First-principles data

| Formula | Symmetry | System | Theory | Ionization energy [eV] |
|---|---|---|---|---|
| Mn$_2$SnF$_6$(11$\bar{2}$0) slab | P$\bar{3}$1m, no. 162 | 8.3 Å thick | DFT (PBEsol) | 4.79 |